Computed values

hexagonal GaN (P63mc) with Ti substituting for 2.78% of the Ga atoms (1.2×10²¹ cm⁻³), periodic array of neutral dopants, undoped r2SCAN lattice, site symmetry m, no SOC; HSE06 on r²SCAN geometries (remark: not checked against measurements; another form is close in energy, and other methods may prefer it); mean energy of the lowest minority-spin Ti d level in the conduction band (above the valence band edge) 5.60 eV; bottom of the lowest minority-spin Ti d level in the conduction band (above the valence band edge) 5.28 eV; top of the lowest minority-spin Ti d level in the conduction band (above the valence band edge) 5.94 eV; filling of the lowest minority-spin Ti d level in the conduction band 0.0 %; share on Ti of the lowest minority-spin Ti d level in the conduction band 52 %
Ti-doped α-Ga₂O₃ (space group R-3c), 1.56% Ti on the Ga sublattice, 6.5×10²⁰ cm⁻³, periodic neutral dopants, r2SCAN lattice of the undoped material, dopant site symmetry 1, SOC not included; DFT-r2SCAN (remark: not checked against measurements; another form is close in energy, and other methods may prefer it; dopant states pin the Fermi level, so the carrier count is an estimate); mean energy of the lowest minority-spin Ti d level in the conduction band (above the valence band edge) 5.33 eV; bottom of the lowest minority-spin Ti d level in the conduction band (above the valence band edge) 5.27 eV; top of the lowest minority-spin Ti d level in the conduction band (above the valence band edge) 5.40 eV; filling of the lowest minority-spin Ti d level in the conduction band 0.0 %; share on Ti of the lowest minority-spin Ti d level in the conduction band 82 %